Calculated properties

Formula; Space group; System; Method; Remark; Result; measured
Si8CGe7; C2, #5; -; r²SCAN; -; "minimum first-shell distance around Si 1.971 Å; longest Si bond length in the first coordination shell 2.410 Å"; -
HfSSe; P3m1, #156; -; PBE+D3(BJ); -; "ρ 6.903 g/cm3; average nearest-neighbor distance 2.602 Å; a 3.661 Å; unit-cell edge length c 12.00 Å; ⟨d⟩ from the Hf site to its 6 NNs 2.602 Å"; -
TaNb2P3; P-3m1, #164; -; GGA-PBEsol; -; "ρ 8.049 g/cm3; average nearest-neighbor distance 2.507 Å; a 3.556 Å; unit-cell edge length c 8.661 Å; ⟨d⟩ from the P site to its 6 NNs 2.510 Å"; -
Mg4Zn3O7; R-3m, #166; -; GGA-PBE; -; "a 3.032 Å; unit-cell edge length c 52.00 Å; ρ 4.879 g/cm3; average nearest-neighbor distance 2.138 Å"; -
Pb2ZrNbO6; P4mm, #99; -; MACE-MPA-0 (machine-learned potential); -; lowest zone-center optical phonon frequency (negative if imaginary) 29.11 cm⁻¹; -
WRuIrCo; Pmmm, #47; -; GGA-PBEsol; -; lowest zone-center optical phonon frequency (negative if imaginary) 99.00 cm⁻¹; -
ilmenite cadmium metastannate; -; -; HSE; -; calculated bandgap 2.78 eV; band gap 3.07 eV (ilmenite)
CoPtCu6; P-6m2; -; r2SCAN+rVV10; doubtful: it includes the strain energy of another functional's geometry; ΔEf 0.04 eV per atom; -
GaSe; -; sheet, +0.5% uniaxial strain along a shortest lattice vector; DFT-LDA; -; CBM effective mass 0.14 mₑ; -
In3GaTe2Se2; P3m1, #156; +1.5% biaxial strain in the (0001) plane; HSE; doubtful: the step to a band edge, which was taken from another method's bands, may not hold here; calculated bandgap 0.52 eV; -
Y3Sc4AlN8; Pmmm, #47; -; PET-OMat-S (machine-learned potential); without LO-TO splitting; ω_max(Γ) 668 cm⁻¹; -
wurtzite zinc(II) selenide; -; started as wurtzite; AM05; -; calculated Eg (direct) 1.375 eV; band gap 2.8 eV (wurtzite)